DFT results

clean amorphous HfO2 with adsorbed ZrCl4, 0.84 intact molecules per nm²; r2SCAN+rVV10 (remark: partly dissociated, with a bond stretched by over 18%; one small patch, and a learned potential made the glass; at best metastable, as a reacted form is lower in r2SCAN+rVV10); surface distortion energy 2.07 eV; ΔE_def of the adsorbate 2.76 eV; interaction energy between the deformed adsorbate and the deformed surface -8.53 eV; nonlocal vdW term of the adsorption energy -0.61 eV; change in zero-point energy upon adsorption 0.03 eV; highest harmonic wavenumber of the adsorbate 429 cm-1
CH3 on the C2H5-modified Al3Ta(110) slab (aluminum termination, initial C2H5 surface density 2.9 per nm²), periodic surface cell of 1.4 square nanometres; rev-vdW-DF2; net adsorbate charge (Bader partitioning of the electron density) -0.71 e; adsorption-induced work function change 0.09 eV; highest harmonic vibrational frequency of the adsorbate 3002 cm-1
the reaction SiF3N(CH3)2* → N(CH3)2* + SiF3* on Mo/Si-terminated tetragonal MoSi2(110); harmonic transition-state theory on r2SCAN+rVV10//rev-vdW-DF2 (remark: the same calculation in rev-vdW-DF2 missed its lab check on barriers; DFT didn't follow the whole path); lg(k_fwd/s⁻¹) at 200 °C 7.6; lg(k_fwd/s⁻¹) at 300 °C 8.4; lg(k_fwd/s⁻¹) at 400 °C 8.9; log10 of the reverse rate constant in s⁻¹ at 300 °C, per site at unit coverages 3.7; base-10 logarithm of the reactive sticking coefficient at 300 °C -2.7
single Sc dopant replacing a host atom 4.6 Å under the Pt(111) surface; RPBE on rescaled rev-vdW-DF2 geometries (remark: the same calculation in rev-vdW-DF2 missed its lab check on pure metals); substitutional formation energy E_form (Sc supplied by solid scandium, Pt removed to solid platinum) -4.10 eV
Cd-doped wurtzite ZnO with Cd on 8.33% of cation sites, (0001) film, -2% biaxial strain, Zn44Cd4O48 SQS cell, homogeneous polarization switching via the h-BN-like structure; r2SCAN (remark: not checked against measurements); polarization switching barrier 334.3 meV per formula unit; energy offset of the reversed-polarization state from the starting state, without dopant migration 0.0 meV per formula unit; half the switched polarization along c 91.6 μC/cm²
AlH(CH3) on Al/Sc-terminated Al3Sc(111) with 4.3 preadsorbed N(CH3)2 per nm², periodic surface cell of 1.16 square nanometres; rev-vdW-DF2 (remark: the layer rearranges into a higher form than its reference, and a lower one may exist); shortest adsorbate-surface Al-Al bond length 3.15 Å; nearest-neighbour Al_ads–Sc_surf distance 3.31 Å; nearest-neighbour H_ads–Sc_surf distance 2.04 Å; Al–C bond length in the adsorbate 1.98 Å; C–H bond length in the adsorbate 1.10 Å; Al–H bond length in the adsorbate 1.65 Å
breakdown of CCH2CCHCHCC already adsorbed on iridium (100) into CCHCHCC* and CH2C*; optB88-vdW//rev-vdW-DF2 (remark: the same calculation in rev-vdW-DF2 missed its lab check; the barrier may be too low, as DFT didn't follow the whole path); reaction barrier measured from the adsorbed reactant 1.11 eV
the gas-phase dissociative electron attachment e⁻ + RhCp(CO)(thf) → Rh(CO)(thf) + Cp⁻, thf: tetrahydrofuran; ωB97M-V//ωB97X-D3(BJ) (remark: not checked against measurements); 0 K thermochemical limit for the reaction 1.07 eV
sapphire (Al2O3), point defect C_Al; DD-RSH-CAM (remark: the host's gap may be too wide; this method missed its lab check); (0/-1) defect level above the top of the valence band 6.44 eV; (0/-1) defect level below the bottom of the conduction band 3.55 eV
4H-SiC, O_C–H_i center, k-type C site, M = 0 μB (q = +1), M = 1 μB (q = 0), metastable structure at q = +1; HISS (remark: such values missed their lab check); energy released on relaxing charge state +1 from the equilibrium geometry of charge state 0 to its own 0.55 eV; S (q = +1, from the q = 0 geometry) 11; accepting-mode phonon energy ħΩ for charge state +1, along the +1/0 configuration coordinate 46 meV; energy released on relaxing charge state 0 from the equilibrium geometry of charge state +1 to its own 0.49 eV; S (q = 0, from the q = +1 geometry) 9.6; accepting-mode phonon energy ħΩ for charge state 0, along the +1/0 configuration coordinate 45 meV
alpha-quartz SiO2 [P3221], Sn on Si's site next to Zr on Si's site, charge +1, spin 1/2, about C1 symmetry, nucleus: Sn with 4 O at 1.90 to 2.01 Å, part of the defect, 2.01 Å from the atom with the most spin; DD-PBE0 on HSE06 geometries; net spin within the atom's Voronoi cell -0.009 electrons
hydroxylated hexagonal La2O3(0001) (10.0 OH/nm²), surface O atom (bonded to 2 La, and to Ti of the adsorbate; level with the adsorbate-free surface's top heavy atom; one of 2 alike) beside the adsorbed product of the step O-H* + O-Ti(NMe2)3* → (O)2Ti(NMe2)2* + HNMe2 (earlier: Ti(NMe2)4 binds at O-H and loses NMe2 as HNMe2), surface coverage 0.83 nm⁻²; r2SCAN ΔSCF on r2SCAN+rVV10 geometries (remark: its lab check passed, but had no case like this; one of several forms of this termination; the surface is metastable, as it has a lower form; the substrate's O line converged slowly; the product may have lower forms); O 1s initial-state shift vs. the substrate line 0.85 eV
gas-phase dissociative ionization e⁻ + As(NEtMe)2(OH) → As(NEtMe)2 + OH⁺ + 2 e⁻; ωB97M-V//ωB97X-D3(BJ) (remark: not checked against measurements); 0 K thermochemical limit for the reaction 16.65 eV
zirconium silicate model compound SiF3-OZr(OH)3 undergoing Si–O cleavage by H3PO4 in aqueous medium, 3 extra explicit H2O, [etchant] = 1 M, associative pathway; PBE0-D3(BJ)/SMD//B3LYP-D4 (remark: this method missed its lab check; no saddle was found, so a constrained structure stands in for it; includes the metal's uptake of water; the metal may hold too few waters; forms with a further bridge, which can be much lower, were left out); Gibbs free energy of TS3 (Si-O bond cleavage) relative to the separated reactants at 25 °C 14.4 kJ mol⁻¹
C_O-H complex near the a-HfO2/a-InGaZn4O7 interface, a-InGaZn4O7 side of interface 1, d = 3.7 Å; HSE06 (remark: one site in one model; includes a wider rearrangement of the stack; an unsure charge correction; the passivant doesn't stay bonded at the defect; not checked against measurements); reaction energy of passivation with H2 as the atomic reservoir, EF at midgap of amorphous InGaZn4O7 (negative if exothermic) -2.37 eV
amorphous GeS2, reaction Ge-S + HCl → Ge-Cl + H-S of one molecule with one Ge-S bond, at one 2.21 Å bond picked as typical, with the attacked Ge bonded to 4 S, and the leaving S to 2 Ge at an angle of 98° to the bond; rev-vdW-DF2 on r2SCAN+rVV10 geometries (remark: the same calculation in r2SCAN+rVV10 missed its lab check on reaction energies; a learned potential made the glass; other bonds change too); overall reaction energy from the free gas molecule and guest-free glass to the product (negative if downhill) 0.02 eV